[r²SCAN] Li3CaCoN3 [R-3]: density of states at the Fermi energy = 0.33 per eV per atom
[r2SCAN+rVV10] metacinnabar (HgS): density of states at the Fermi energy = 0.004 per eV per atom
[r²SCAN] calcium iridium palladium silicide (CaIrPdSi2) [I-4m2]: density of states at the Fermi energy = 0.54 per eV per atom
[r²SCAN] SrPt2Sn4 [Pnma]: density of states at the Fermi energy = 0.46 per eV per atom